Simulation summary

Compound & Symmetry & Case & Functional & Result & measured \\
\hline
V2Mo2Al3 (0001) surface & R-3m & d_slab = 6.1 Å & AM05 & work function 4.1 eV & - \\
Nb4AlSiC2 & P-6m2 & (11-20) surface, 7.8 Å film & MS1 & density of states within about 0.2 eV of the Fermi level 0.556 states/eV per atom & - \\
VOBr2 & Immm & 2D sheet, 2 layers thick & TM & largest spin moment on one atom 1.031 μB & - \\
Ru3IrCu2Al6 & P4mm & - & PBEsol & density of states within about 0.4 eV of the Fermi level 0.427 states/eV per atom & - \\
Mg3Y3PdCuAl & P3 & neutral Al-on-Y antisite, 27-atom cell & HSE12 & density of states within about 0.4 eV of the Fermi level 0.492 states/eV per atom & - \\
Pt5Pd2Zn & Pbam & iron substituting for palladium, site fraction 1/8 & r2SCAN & substitution energy -0.9 eV & - \\
AgIn4 & I4/m & (100) surface, 6.9 Å film & PBEsol & work function 4.1 eV & - \\
CsClF6 (11-20) surface & R-3 & d_slab = 7.9 Å & SevenNet-l3i5 (machine-learned potential) & surface energy 0.0 J/m² & - \\
LaAg4Sn & F-43m & Pb substituting for Sn, 25% Pb & PBEsol & density of states within about 0.4 eV of the Fermi level 0.467 states/eV per atom & - \\
In2BiSe4 & Imma & - & PBEsol & volume 29 Å³ per atom & - \\
rutile IrO2 & - & - & r2SCAN & lattice constant a 4.488 Å; lattice constant c 3.161 Å & a = 4.498, c = 3.154 Å (tetragonal) \\
ZrTa2N4 & Cmcm & - & r2SCAN & formation energy -1.4 eV per atom & - \\
Y2Cu3GaGe4 & C222 & Li substituting for Cu (4-fold site), 1 in 9 & r2SCAN & substitution energy -0.7 eV & - \\
Mg2NiO4 & Imma & copper substituting for nickel, site fraction 1/4 & r2SCAN & substitution energy 1.9 eV & - \\
Al3In5P8 & C2/m & - & HSE06 & calculated band gap 0.0 eV & - \\
SrIrIn2 & - & (001) slab, about 8 Å thick, with aluminum in place of the outermost indium & rMS-RPBEl & density of states within about 0.2 eV of the Fermi level 0.482 states/eV per atom & - \\